According to r2SCAN on HSE06 geometries, a defect pair of Ga on the As site and a B-on-Ga substitution (GaAs–BGa) in As1 Ga1 (charge +1, spin 1/2, about Cs symmetry, nucleus: As with 1 B at 2.14 Å and 3 Ga at 2.47 to 2.49 Å, 3.47 Å from the atom with the most spin, mean of 2 alike) (remark: probably depends on the cell's size; the isotropic part lacks core polarization; in a test radical the isotropic part was over 25% off the all-electron value) has a Fermi contact hyperfine constant of ⁷⁵As of 19.3 MHz and an axial hyperfine interaction parameter b for ⁷⁵As (where A∥ = a + 2b) of 4.45 MHz.